[DFT (r2SCAN)] As₂GaIn₅P₄ in P1, #1 (remark: doubtful: it includes the strain energy of another functional's geometry): energy of mixing ΔE_mix (reference states: Ga₃AsP₂ and In₃AsP₂, both in space group Cmc21) = 6.573 meV per atom